r2SCAN+rVV10 run on film of TiAl(110) [P4/mmm] on MgSiAs2(101) [I-42d] finished: closest atomic contact across the interface = 2.46 Å, interfacial dipole shift = 0.24 eV
r2SCAN+rVV10 run on F-43m CdTe(110) on F-43m GaAs(110) (remark: this method missed its lab check) finished: VBM of the film relative to the substrate = -0.38 eV, CBM of the film relative to the substrate = -0.37 eV [experiment: the interface of GaAs with CdTe: valence band offset = 0.21 eV (GaAs's edge is the higher, (110) face, crystalline CdTe on cleaved GaAs(110), photoemission), conduction band offset = 0.13 eV (GaAs's edge is the higher, (110) face, crystalline CdTe on cleaved GaAs(110), photoemission)]
HSE06+SOC run on Al0.625Ga0.375As0.375Sb0.625/GaAs1−xSbx (x = 0.8125) (substrate: InP(001)) finished: CBM of the second layer relative to the first layer = -0.301 eV, VBM of the first layer relative to the second layer = -0.453 eV, theoretical band gap Eg of the first layer = 1.384 eV, theoretical band gap Eg of the second layer = 0.630 eV
DFT (r2SCAN) run on a-Al2O3–crystalline HfTiN2 interface, with 2 O/nm² at the interface (remark: a learned potential made the glass; this method failed its lab check) finished: eWF = 4.488 eV
DFT (r2SCAN) run on a-Si0.7Ga0.3O1.85 deposited on SiGe (remark: a learned potential made the glass; this method failed its lab check) finished: density ρ of the insulating film = 2.716 g/cm³, high-frequency dielectric constant of the insulator = 2.291
r2SCAN+rVV10 run on film of ScS(100) [Fm-3m] on BeO(10-10) [P6_3mc] (remark: this method failed a lab check: work of separation) finished: work of separation = 0.52 J/m^2
r2SCAN+rVV10 with HSE06 band edges run on V3S(110) [I-42m] on top of AgInTe2(001) [I-42d] (remark: this method failed a lab check: a barrier's change between two metals on one substrate) finished: n-type SBH = 0.26 eV, p-type SBH = 0.54 eV
r2SCAN+rVV10 run on Fm-3m HoAs(100) on Cm AlGa3N4(010) [wurtzite (11-20)] (remark: this method failed a lab check: work of separation) finished: work of separation = 0.88 J/m^2
r2SCAN+rVV10 run on Pm-3m ScAl3(110) on Pnma YScO3(001) (remark: this method failed a lab check: work of separation) finished: work of separation = 2.13 J/m^2
r2SCAN+rVV10 run on lithium niobate-type LiTaO3(10−10)/Zn(0001) interface finished: interlayer distance at the interface = 2.52 Å
r2SCAN+rVV10 run on film of BP(110) [F-43m] on YN(100) [Fm-3m] finished: work of separation = 0.60 J/m^2, closest atomic contact across the interface = 2.95 Å, interfacial dipole shift = 1.32 eV
r2SCAN+rVV10 with HSE06 band edges run on Pmn21 Ag3AsS4(110) on Fm-3m K2PtCl6(100) finished: VBM of the film relative to the substrate = 0.67 eV, CBM of the film relative to the substrate = -0.67 eV
DFT (r2SCAN) run on ZrIr3/Ge(111) finished: areal energy density of the interface = 0.76 J/m^2
r2SCAN+rVV10 with HSE06 band edges run on LaCd(100) [Pm-3m] on top of Sb2Se3(100) [Pnma] (remark: this method failed a lab check: a barrier's change between two metals on one substrate) finished: n-type SBH = 0.86 eV, p-type SBH = 0.48 eV
DFT (r2SCAN) run on a-Ti0.6Zr0.4O2 deposited on 4H-SiC (remark: a learned potential made the glass) finished: density ρ of the insulating film = 4.085 g/cm³, high-frequency dielectric constant of the insulator = 4.584
DFT (r2SCAN) run on MoSi2/Si(110), with Mg segregation finished: areal energy density of the interface = 1.65 J/m^2